Simulation summary

DFT (LDA) predicts that ThK4S4 [No. 12] (remark: doubtful) has a hole mass (harmonic mean over directions) of 1.700 m_e. PET-OMat-S (machine-learned potential) gives AuCuGaAl [F-43m] a volume of 15.5 Å³/atom. DFT-PBEsol predicts that Mn2La2CGe2 [No. 12] (remark: doubtful: the average over energy may be far from the value at the Fermi level itself, and can even change the other way) has a density of states within about 0.2 eV of the Fermi level of 0.921 states/eV per atom. AM05 predicts that CrPdO4 [No. 65] (magnetic ordering: 120° spiral) (remark: doubtful: it includes the strain energy of another functional's geometry) has an energy relative to the parallel start of 11.72 meV per Cr atom. DFT (LDA) predicts that Ga2ZnAu [No. 63] (remark: doubtful: it includes the strain energy of another functional's geometry) has a formation energy of -0.12 eV/atom. DFT-PBEsol predicts that NpNi2 [R-3m] (+1.5% uniaxial strain along [0001], other dimensions held) has a density of states within about 0.4 eV of the Fermi level of 1.965 states/eV per atom. N12 gives PbGeSeO6 [P312] (-0.75% uniaxial strain along [0001]) an energy relative to the unstrained cell of 0.429 meV/atom and a uniaxial stress, positive in tension of -0.938 GPa. MN15 gives HgCd3S4 [No. 160] (+3% biaxial strain parallel to (11-20)) (remark: doubtful: the result may have an error that comes from the set-up or the analysis) an onset of strong absorption (10 per μm) of 3.217 eV. r2SCAN+rVV10 gives SiC2N4 [No. 224] (+2.4% biaxial strain parallel to (111)) a calculated smallest direct gap of 4.609 eV. DFT (LDA) predicts that Sn3NiAg2La3 [No. 189] has a formation energy of -0.59 eV/atom. DFT-PBEsol gives cubic HfPbO3 [No. 221] (remark: doubtful: two programs disagree under PBEsol) a formation energy of -2.63 eV/atom. PET-OMat-S (machine-learned potential) predicts that Bi2SbS4 [No. 74] ([100] axis strained uniaxially by +1%) has a volume of 27.2 Å³/atom. vdW-DF-C09 gives AlAuS2 [No. 160] a calculated band gap of 1.18 eV. MS2 gives CuLi7 [No. 65] a density of states within about 0.2 eV of the Fermi level of 0.368 states/eV per atom. hybrid DFT (HSE06) predicts that SnPb2Mg2Se5 [No. 139] (at 4 GPa) has a calculated smallest direct gap of 0.382 eV. DFT (r2SCAN) predicts that GaCuSr [No. 194] has a density of states within about 0.2 eV of the Fermi level of 0.789 states/eV per atom. DFT (r2SCAN) predicts that Y3Ru2Zn4 [C2/m] (+2% biaxial strain in the (001) plane) has a volume of 19.8 Å³/atom. DFT (LDA) gives Heusler SnCuNi2 a formation energy of -0.18 eV/atom. DFT-PBEsol predicts that Pb2BiNaO6 [No. 12] has a calculated smallest direct gap of 0.641 eV. hybrid DFT (HSE06) gives Pb6CdSnSe8 [P2/m] (-1.5% uniaxial strain along [100], other dimensions held) a mean distance to the nearest neighbour of 2.967 Å, a shortest distance from Se to its first shell of neighbours of 2.868 Å and a longest distance from Se to its first shell of neighbours of 3.150 Å. DFT-PBEsol gives Y2Pt5Si2 [P4/mmm] a lowest optical phonon at the zone centre (negative if imaginary) of 71.65 cm⁻¹. DFT-PBEsol gives AlInCo2Ir2Hf2 [No. 115] a lattice constant a of 4.394 Å, a lattice constant c of 6.275 Å, a density of 13.72 g/cm³ and a mean distance to the nearest neighbour of 2.678 Å. HSE06+D3(BJ) predicts that Pt2TiS4Te2 [No. 12] (remark: doubtful: it includes the strain energy of another functional's geometry) has a formation energy of -0.62 eV/atom. DFT (r2SCAN) predicts that Ta2Co [I4/mcm] (+2% biaxial strain in the (110) plane, other dimensions held) (remark: doubtful: the average over energy may be far from the value at the Fermi level itself, and can even change the other way) has a density of states within about 0.2 eV of the Fermi level of 0.904 states/eV per atom. SevenNet-l3i5 (machine-learned potential) predicts that Al2W5C3 [No. 166] has an elastic constant C44 of 61.09 GPa, a Poisson's ratio (Hill average) of 0.394, a longitudinal speed of sound in a polycrystal of 4.929 km/s, a transverse speed of sound in a polycrystal of 2.066 km/s and an elastic Debye temperature of 297.6 K. rev-vdW-DF2 gives InHgBr4 [No. 2] (lattice fixed to that of HgGaBr4) a mean electron effective mass of 0.72 m_e. DFT-PBEsol gives HfCa6S8 [No. 225] ([111] axis strained uniaxially by -1.5%) a volume of 23.2 Å³/atom. r2SCAN+rVV10 predicts that ZrHf2S5Se [No. 156] has a volume of 22.9 Å³/atom. DFT (r2SCAN) predicts that ZrZnCu2S4 [No. 31] (remark: doubtful) has a mean electron effective mass of 1.26 m_e. evGW0@r2SCAN gives LiYBaS3 [No. 11] a calculated smallest direct gap of 3.323 eV. hybrid DFT (HSE06) predicts that V2Mg3Se8 [No. 166] has a calculated smallest direct gap of 1.070 eV. DFT (r2SCAN) predicts that AgRu9Fe2 [No. 123] (remark: doubtful) has a volume of 13.7 Å³/atom.